Simulation summary

compound  system  method  remark  initial-state O 1s binding-energy shift (relative to its element's mean in the defect-free film) [eV]  initial-state O 1s binding-energy shift (relative to the same atom without the defect) [eV]
amorphous InGaZnO4 of low density (5.53 g/cm³)  O atom (bonded to 2 In and 2 Ga; 3.18 Å from the defect) at an O vacancy holding one H (charge -1; as H on metal; the missing O was bonded to 2 In and 1 Zn; nearest metals In at 2.0 Å, In at 2.1 Å, Zn at 2.7 Å, Zn at 3.5 Å and In at 3.6 Å)  DFT (r2SCAN)  not checked against measurements; a learned potential made the glass; it may ionize in a larger cell; metals trap two of the electrons, and in HSE06 such forms are almost never as stable as charge +1; without the cell's charged background, about 0.2 eV higher per unit of positive charge; with the core hole its sign may differ  0.75  0.15